## TiAu2 (I4/mmm), Sn substituting for Ti, 20% Sn
r2SCAN+D3(BJ)-ATM results
D(E) averaged from about 0.4 eV below to about 0.4 eV above EF: 0.570 states/eV per atom
near-EF spin polarization: 42.48 %
total magnetic moment per cell: 2.159 Bohr magnetons
largest local spin magnetic moment μ_spin: 0.486 Bohr magnetons

## BaSrAgSbO6 (I-4)
PBEsol results
volume per atom: 14 Å^3/atom

## Cs2Bi2O5 (P1)
HSE06 results
calculated maximum bandgap in the neighbourhood of the Fermi energy: 3.387 eV
calculated ε(lowest unoccupied) − ε(highest occupied): 3.387 eV

## Si2Se, sulfur substitutional on selenium in a sheet, substituted fraction x = 1/16
r²SCAN results
E_vac − E_CBM: 4.6 eV

## CdI2-type titanium(IV) telluride, zinc substitutional on titanium, substituted fraction x = 1/9
HSE06+D3(BJ) results
D(E) averaged from about 0.4 eV below to about 0.4 eV above EF: 0.296 states/eV per atom

## Ca2Pt4Zn3Sn (P-4m2), neutral zinc-site vacancy (8-fold site), 30-atom simulation cell
HSE06 results
D(E) averaged from about 0.4 eV below to about 0.4 eV above EF: 0.288 states/eV per atom

## BaSr3Zn2 (P4mm), zirconium substitutional on strontium (13-fold site), substituted fraction x = 1/12
HSE06 results
ΔE_sub: 1.4 eV

## TaW2Mo4 (I4mm)
r²SCAN results
volume per atom: 16 Å^3/atom